Calculated properties

DFT-PBEsol predicts that GaIn3N2Sb2 [Pm] (+1.2% uniaxial strain along [001]) (remark: doubtful: the average over energy may be far from the value at the Fermi level itself, and can even change the other way) has a DOS within ~0.2 eV of E_F of 0.296 states/eV per atom.
DFT-HSE06 predicts that ZnHgCu3 [C2/c] has a mean atomic volume of 14.3 Å³ per atom.
DFT (LDA) predicts that InRb2H5 [P4/mmm] has a harmonic mean of the directional hole effective masses of 0.629 m0, a shear modulus (VRH average) of 13.06 GPa, a Young's modulus E in the Hill approximation of 32.06 GPa, a C11 of 37.07 GPa and a C12 of 1.12 GPa.
DFT-PBEsol gives Cs4Au2PBi [Amm2] a bulk modulus K of 16 GPa.
DFT-r2SCAN gives CdTe [P42/mnm] (+1.12% shear strain between [001] and [110]) a m_e* of 0.10 m0. As measured, unstrained CdTe (cubic, F-43m) has an electron mass of 0.096 m_e.
SCAN gives cubic CsPbBr3 [Pm-3m] a m_e* of 0.22 m0.
HSE06+D3 predicts that HfSn3S6Se2 [P3m1] (+3% biaxial strain in the (10-10) plane) has a mean atomic volume of 25.4 Å³ per atom.
OFR2 gives MnF3 [Pm-3m] (spins antiparallel between neighbouring (001) planes) a DOS within ~0.4 eV of E_F of 0.210 states/eV per atom and a largest local magnetic moment (spin contribution) of 3.681 μ_B. When MnF3 (monoclinic, C2/c) is measured, the ordered moment is 4 μB (for Mn, 4.2 K).
PET-OMat-S (machine-learned potential) gives TiNbN [P4/nmm] a ΔE_f of -1.13 eV/atom.
DFT-HSE06 gives LiMgLa2Ru2Si4 [C222] (remark: doubtful: it includes the strain energy of another functional's geometry) a ΔE_f of -0.60 eV/atom.
HSE12s predicts that NbAg3S3Te [R3m] (lattice fixed to that of Ag3VS3Te) has a calculated lowest direct bandgap of 2.701 eV.
DFT-PBEsol gives Ti2Ru5 [R-3m] (remark: doubtful: it relaxed to a cell whose proportions differ from the given one's by over 8%) a mean atomic volume of 14.0 Å³ per atom.